{"compound": "CaRuO4", "space_group": "I41/amd", "system": "at 300 K", "method": "r²SCAN", "lattice contribution to the thermal conductivity parallel to a [W/(m·K)]": 2.5, "κph ∥ b [W/(m·K)]": 2.5, "lattice thermal conductivity along [001] [W/(m·K)]": 3.5}
{"compound": "LaCuS₂", "space_group": "P2₁/c", "system": "n-type conduction", "method": "r2SCAN + SOC", "Seebeck coefficient α for a doping density of 1e+18/cm³ at 600 K [μV K⁻¹]": -593, "Seebeck coefficient α for a doping density of 1e+19/cm³ at 600 K [μV K⁻¹]": -398, "Seebeck coefficient α for a doping density of 1e+20/cm³ at 600 K [μV K⁻¹]": -223, "Seebeck coefficient α for a doping density of 1e+21/cm³ at 600 K [μV K⁻¹]": -104}